We ran r2SCAN on Ba2IrH5 (space group I4mm) and found that its me* is 1.00 mₑ. When Fr5H3Br2 (space group #12) is calculated with r2SCAN+rVV10, the me* is 0.63 mₑ. We ran r2SCAN+rVV10 on KSbH2Br8 (space group P-1) and found that its me* is 1.10 mₑ. We ran r2SCAN on Np(PO4)F (space group #14) and found that its me* is 14.00 mₑ. We ran r2SCAN+U on ZnNi4O8 (space group #166) and found that its me* is 1.30 mₑ. We ran r2SCAN on Rb2Pb2TeO6 (space group #12) and found that its me* is 0.70 mₑ. When Cs2MnBr2Cl4 (space group I4/mmm) is calculated with r2SCAN+U+rVV10, the me* is 3.20 mₑ. When TbDyO2Se (space group #156) is calculated with r2SCAN, the me* is 0.63 mₑ. When Ag2FeGeS4 (space group #82) is calculated with r2SCAN, the me* is 2.10 mₑ. We ran r2SCAN on Cs2RbAlH6 (space group #225) and found that its me* is 0.38 mₑ. We ran r2SCAN+rVV10 on K4Ce3PuS8 (space group #166) and found that its me* is 16.00 mₑ. When Cs2ZrAs2 (space group #72) is calculated with r2SCAN+rVV10, the me* is 1.40 mₑ. We ran r2SCAN+rVV10 on C5H16ClN2O4PPd (space group #2) and found that its me* is 5.70 mₑ. We ran r2SCAN+rVV10 on ReOF4 (space group C2/c) and found that its me* is 9.10 mₑ. When La9InGe3S21 (space group #146) is calculated with r2SCAN, the me* is 1.10 mₑ. We ran r2SCAN+rVV10 on CsCd2ScBr8 (space group C2/m) and found that its me* is 1.40 mₑ. When AgVCl6 (space group R-3) is calculated with r2SCAN, the me* is 1.50 mₑ. We ran r2SCAN on Hf2Ni2AlSb (space group #122) and found that its me* is 0.61 mₑ. We ran r2SCAN+rVV10 on Sc2H2BrCl3 (space group #156) and found that its me* is 4.90 mₑ. When Zn3InAlSe6 (space group #146) is calculated with r2SCAN+rVV10, the me* is 0.19 mₑ. We ran r2SCAN+rVV10 on C7H10FN3O3S (space group #2) and found that its me* is 16.00 mₑ. We ran r2SCAN+U on Rb2WCl2F4 (space group C2/m) and found that its me* is 18.00 mₑ. We ran r2SCAN+U+rVV10 on AgVCl5 (space group C2/c) and found that its me* is 5.30 mₑ. When KEu(SO4)F (space group #2) is calculated with r2SCAN, the me* is 0.57 mₑ. When Sr2CuReN4 (space group P21/m) is calculated with r2SCAN, the me* is 0.59 mₑ. When Sr4Pd4O11 (space group Pm) is calculated with r2SCAN, the me* is 1.60 mₑ. When Sr2NpN3 (space group Cmc21) is calculated with r2SCAN, the me* is 3.20 mₑ. When K2ZnO2 (space group #72) is calculated with r2SCAN, the me* is 0.39 mₑ. We ran r2SCAN+rVV10 on Cs5OCl2F (space group #36) and found that its me* is 0.43 mₑ. We ran r2SCAN+U on InVSbO6 (space group #15) and found that its me* is 3.20 mₑ. When C6H9N3OS (space group P21/c) is calculated with r2SCAN+rVV10, the me* is 3.90 mₑ. We ran r2SCAN on LuBiO4 (space group #15) and found that its me* is 0.32 mₑ.